Simulation summary

KCd2InSe4 (space group I-42m, No. 121), (001) biaxial strain, ε = +2% by DFT-HSE06 (remark: doubtful: it relaxed to a cell whose proportions differ from the given one's by over 8%) -> theoretical band gap 1.54 eV
MnRu (space group Pmma, No. 51) by DFT-HSE06 -> volume 11.7 Å³/atom
Ti2PtPd (space group Cmmm, No. 65) by MACE-MPA-0 (machine-learned potential) -> energy of formation -0.73 eV/atom
Ti2Rh (space group I4/mmm, No. 139), (001) biaxial strain, ε = -3.6% by GW (G0W0 from PBEsol) -> theoretical band gap 0.00 eV; vs experiment: unstrained Ti2Rh (phase not stated): band gap 0 eV (a metal, no gap)
Al4PAs2Sb (space group P-42m, No. 111), uniaxial [110] strain of +2.4% by DFT-r2SCAN -> theoretical smallest direct gap 0.876 eV
SrAg2S2 (space group P-3m1) by DFT-HSE06 -> energy of formation -1.02 eV/atom
rock-salt TiN (space group Fm-3m), +1.5% biaxial strain in the (001) plane, other dimensions held by DFT (LDA) -> resistivity times mean free path, ρλ (in the basal plane) 6.062 10⁻¹⁶ Ω m², resistivity times mean free path, ρλ (along c) 5.908 10⁻¹⁶ Ω m², energy relative to the unstrained cell 9.691 meV/atom, mean in-plane stress, positive in tension 11.29 GPa
CaMgZn2Al (space group I-4m2, No. 119), (001) biaxial strain, ε = -1.5% by DFT-r2SCAN (remark: without LO-TO splitting) -> top optical phonon 283 cm-1
Ba4Sn3O10 (space group I4/mmm, No. 139) by DFT-PBEsol (remark: doubtful) -> hole mass (harmonic mean over directions) 1.382 m_e
CuCd2GaTe4 (space group I-42m, No. 121) by TASK -> theoretical band gap 1.21 eV
VZrCN (space group I41md, No. 109), lattice parameters set to VNbCN values by DFT-r2SCAN -> mean distance to the nearest neighbour 2.085 Å, mean distance from the Zr site to its 6 nearest neighbours 2.180 Å
ordered AgCl0.75Br0.25 (space group I-42m, No. 121) by HISS -> theoretical band gap 3.24 eV
WRuAg2 (space group Ama2) by DFT-r2SCAN -> volume 16.3 Å³/atom
RbInO2 (space group R3m, No. 160) by PET-OMAD-S+D3(BJ) (machine-learned potential) -> lowest optical phonon at the zone centre (negative if imaginary) 78.40 cm⁻¹, mean lattice thermal conductivity at 300 K 9.106 W/(m K), lattice thermal conductivity across the c axis at 300 K 10.98 W/(m K), lattice thermal conductivity along the c axis at 300 K 5.362 W/(m K), mean lattice thermal conductivity at 300 K with a single isotope of each element 9.185 W/(m K)
ScAgTe2 (space group R3m, No. 160) by DFT-r2SCAN -> volume 29.3 Å³/atom
Rb2CdF2Br2 (space group I4/mmm, No. 139) by DFT-PBEsol -> lowest optical phonon at the zone centre (negative if imaginary) 42.62 cm⁻¹, mean electronic relative permittivity 2.957, long-wavelength refractive index (mean over directions) 1.720, birefringence (extraordinary less ordinary index) 0.087